Within SCAN+rVV10, cubic perovskite BaNbO3 in Pm-3m, no. 221 (biaxially strained by +1% in the (111) plane) is found to have a density of states within about 0.2 eV of the Fermi level of 0.253 states/eV per atom, an energy relative to the unstrained cell of 2.522 meV/atom and a mean in-plane stress, positive in tension of 3.167 GPa. Within PBEsol, NaPdSb in P6_3/mmc, no. 194 (remark: doubtful) is found to have a density of states within about 0.2 eV of the Fermi level of 0.490 states/eV per atom.